{"formula": "W(110)/a-Al₂O₃/W(110) MIM structure with 6.2 added oxygen atoms per nm²", "case": "added F atom (bonded to 1 Al at 1.81 Å and 1 W at 2.06 Å with an angle of 126°; 1.8 Å into the amorphous Al2O3 from the electrode's outer plane) at F on O's site (1.8 Å into the amorphous Al2O3 from the electrode's outer plane) in a stack", "xc": "r2SCAN meta-GGA", "remark": "one small model of the interface; the stack has a lower, rebuilt form; includes a wider rearrangement of the stack; atoms move off their sites", "Bader charge of F (ground state) [e]": -0.86, "gain of electrons on the atom with a core hole (in the bands within about 1 eV of the Fermi level)": -0.02}
{"formula": "hexagonal TaB₂", "sg": "P6/mmm, No. 191", "case": "migration of the fluorine interstitial, at the highest saddle for diffusion within the (001) plane, F next to 2 B", "xc": "r2SCAN meta-GGA", "remark": "the real crystal is probably full of vacancies, unlike this ideal one", "Bader charge of F [e]": -0.93, "Bader volume of F [Å³]": 7.1}
{"formula": "aminated (001) surface of monoclinic HfO₂ with 3.8 bridging NH₂ and 3.8 bridging OH groups per nm²", "case": "F atom (bonded to B, and to Hf of the surface) of intact adsorbed BF3, coverage 0.95 per nm²", "xc": "r2SCAN on r2SCAN+rVV10 geometries", "remark": "the surface is metastable, as it has a lower form", "Bader charge of F (ground state) [e]": -0.84, "Bader charge of F (with the core hole, counting its charge) [e]": -0.04, "adsorbate's gain of Bader electrons with the core hole (which overstates the charge transfer)": 0.15}
{"formula": "bare TiSi₂ (001) substrate (C54 phase)", "case": "F atom (bonded to C; one of 7 alike) of intact adsorbed octafluorocyclobutane, coverage 0.64 per nm²", "xc": "r2SCAN on r2SCAN+rVV10 geometries", "remark": "the thin slab distorts; the surface is metastable, as it has a lower form; at best metastable, as a reacted form is lower", "Bader charge of F (ground state) [e]": -0.65, "range of the initial-state F 1s shifts over the like atoms (highest less lowest) [eV]": 0.29}
{"formula": "a-Si₂N₂O whose surface holds 1.7 NH₂, 3.4 OH and 3.4 NH per nm²", "case": "F atom (bonded to C; one of 6 alike) of intact adsorbed hexafluoroacetylacetone (enol), coverage 0.85 per nm²", "xc": "r2SCAN on r2SCAN+rVV10 geometries", "remark": "one small patch, and a learned potential made the glass; the surface is metastable, as it has a lower form; at best metastable, as a reacted form is lower", "Bader charge of F (ground state) [e]": -0.66, "Bader charge of F (with the core hole, counting its charge) [e]": 0.07, "adsorbate's gain of Bader electrons with the core hole (which overstates the charge transfer)": 0.11, "range of the initial-state F 1s shifts over the like atoms (highest less lowest) [eV]": 0.22}
{"formula": "AlN(10-10), with one F on each top Al and one H on each top N", "case": "surface F atom (bonded to Al, and to Mo of the adsorbate; level with the adsorbate-free surface's top heavy atom; one of 2 alike) beside intact adsorbed MoO2Cl2, coverage 1.08 per nm²", "xc": "r2SCAN on r2SCAN+rVV10 geometries", "Bader charge of F (ground state) [e]": -0.86, "Bader charge of F (with the core hole, counting its charge) [e]": -0.05}
{"formula": "4H-SiC", "sg": "P63mc", "case": "F on C's site next to Sc on Si's site, 4H polytype, charge 0, on the C site with 4 Si at 1.89 Å and the Si site with 4 C at 1.89 to 1.90 Å, atom: F with 1 Si at 1.64 Å and 1 Sc at 2.01 Å, part of the defect", "xc": "r2SCAN meta-GGA", "Bader charge of F (ground state) [e]": -0.91}
{"formula": "bare β-Si₃N₄ (0001) surface", "case": "F atom (bonded to Si of the surface; one of 3 alike) of reacted ClF3 (split into Cl (on N) and 3 × F (on Si)), coverage 0.67 per nm²", "xc": "r2SCAN on r2SCAN+rVV10 geometries", "remark": "the surface is metastable, as it has a lower form; other products may be lower", "Bader charge of F (ground state) [e]": -0.84, "Bader charge of F (with the core hole, counting its charge) [e]": -0.02, "adsorbate's gain of Bader electrons with the core hole (which overstates the charge transfer)": 0.17, "range of the initial-state F 1s shifts over the like atoms (highest less lowest) [eV]": 0.25}
{"formula": "clean Si₀.₅Ge₀.₅(100)-p(2×2) with buckled dimers", "case": "F atom (in F5W; bonded to W, and to Si of the surface) of reacted WF6 (split into F5W (on Ge and Si) and F (on Si)), coverage 0.82 per nm²", "xc": "r2SCAN on r2SCAN+rVV10 geometries", "remark": "one random arrangement of the alloy; other products may be lower", "Bader charge of F (ground state) [e]": -0.84}
{"formula": "hexagonal HfB₂", "sg": "P6/mmm, No. 191", "case": "migration of the fluorine interstitial, at the highest saddle for diffusion within the (001) plane, F next to 2 Hf and 4 B", "xc": "r2SCAN meta-GGA", "Bader charge of F [e]": -0.83, "Bader volume of F [Å³]": 7.3}
{"formula": "NH-terminated TiN(111) (1 ML of NH on the sites of the next N layer)", "case": "F atom (bonded to B; accepting an H bond from N; one of 3 alike) of intact adsorbed BF3, coverage 1.08 per nm²", "xc": "r2SCAN on r2SCAN+rVV10 geometries", "remark": "an idealized termination", "Bader charge of F (ground state) [e]": -0.85, "Bader charge of F (with the core hole, counting its charge) [e]": -0.03, "adsorbate's gain of Bader electrons with the core hole (which overstates the charge transfer)": 0.20, "range of the initial-state F 1s shifts over the like atoms (highest less lowest) [eV]": 0.13}
{"formula": "hydroxylated anatase TiO2(001), with 4.7 terminal OH per nm²", "case": "F atom (bonded to Ti of the surface; one of 2 alike) of reacted XeF2 (split into Xe (with no bond to the surface) and 2 × F (on Ti)), coverage 0.78 per nm²", "xc": "r2SCAN on r2SCAN+rVV10 geometries", "remark": "the real surface's full reconstruction is left out; other products may be lower", "Bader charge of F (ground state) [e]": -0.62, "Bader charge of F (with the core hole, counting its charge) [e]": 0.04, "adsorbate's gain of Bader electrons with the core hole (which overstates the charge transfer)": 0.32, "range of the initial-state F 1s shifts over the like atoms (highest less lowest) [eV]": 0.16}